{"formula": "monoclinic hafnia", "case": "niobium-indium pair (NbHf–InHf), charge -1, spin 1/2, about C1 symmetry, nucleus: Hf with 7 O at 2.04 to 2.24 Å, 4.05 Å from the atom with the most spin", "xc": "r²SCAN on HSE06 geometries", "remark": "hardly checked against measurements for such a metal; the isotropic part lacks core polarization", "isotropic component of the ¹⁷⁷Hf hyperfine tensor [MHz]": 5.30, "¹⁷⁷Hf anisotropic hyperfine parameter b (A∥ = a + 2b) [MHz]": 0.53}